First-principles data

r²SCAN+rVV10 + harmonic transition-state theory run on a regular Al-O bond near the interface of amorphous Al2O3 on SnO(001), 0.4 Å into the amorphous Al2O3 from interface 1, total charge 0, reaction: Al-O + H2 → Al-H + H-O (remark: one path at one site in one model; an end point may not be fully relaxed; may include a change elsewhere in the stack; the products have a lower arrangement; only H's modes are counted, with one too many at the saddle; no tunnelling; not checked against measurements) finished: factor by which the reverse reaction is faster with hydrogen than with deuterium at 125 °C = 1.5, factor by which the reverse reaction is faster with hydrogen than with deuterium at 400 °C = 1.2
r²SCAN + harmonic transition-state theory run on a Si dangling bond (backed by three O) near the interface of SiO2 on Si(001) (model 2), 2.6 Å into the amorphous SiO2 from interface 1, total charge 0, reaction: Si• + NH3 → Si-NH2 + H (remark: one path at one site in one model; the bonds that change differ from those named; the released atom ends up bonded, not free; only one step of a longer route, starting from an intermediate; only H's modes are counted; no tunnelling; not checked against measurements) finished: factor by which the reverse reaction is faster with hydrogen than with deuterium at 125 °C = 2.3, factor by which the reverse reaction is faster with hydrogen than with deuterium at 400 °C = 2.1
r²SCAN + harmonic transition-state theory run on Ge DB (Si3≡Ge•) near the relaxed-Si0.75Ge0.25(001)/SiO2 interface, 0.5 Å into the Si0.75Ge0.25 from interface 2, total charge 0, reaction: Ge• + NH3 → Ge-NH2 + H (remark: one path at one site in one model; the bonds that change differ from those named; the released atom ends up bonded, not free; the products have a lower arrangement; only H's modes are counted; no tunnelling; not checked against measurements) finished: factor by which the reverse reaction is faster with hydrogen than with deuterium at 125 °C = 2.0, factor by which the reverse reaction is faster with hydrogen than with deuterium at 400 °C = 1.7